Calculated properties

| crystal | space group | functional | result |
|---|---|---|---|
| ordered Zr0.5Hf0.5Se2 | C2/m | r²SCAN+rVV10 | average volume per atom 25.4 Å³ per atom |
| Au2Al2Se3Te | C2 | DD-r²SCANH | computed E_gap 2.12 eV |